NaLaO2 (No. 59) was studied in r2SCAN, where its net spin moment equals 0.00 μ_B/atom.

Within r2SCAN+U, Ni2CrF6 (No. 136) is found to have a maximum local magnetic moment of 3.16 μ_B, a net magnetization of 0.00 T and an energy change from FM to the most stable non-FM ordering of -22 meV per magnetic atom.

Th2Ru3Ir3B4 (No. 44) was studied in r2SCAN, where its D_calc equals 14.07 g/cm³, its energy relative to the most stable decomposition products equals 5 meV per atom, its E_coh equals 7.11 eV/atom and its total DOS at the Fermi energy equals 0.29 per eV per atom.

BPO4 (Pc) was studied in r2SCAN, where its net spin moment equals 0.00 μ_B/atom.